At the EAM (force field) level, intermetallic Pd₄Au₅ (No. 139) shows a shear modulus (Hill average) of 35.41 GPa, a Young's modulus (Hill average) of 99.53 GPa, an elastic constant C11 of 235.4 GPa, an elastic constant C12 of 128.3 GPa, an elastic constant C13 of 162.1 GPa and an elastic constant C33 of 201.2 GPa.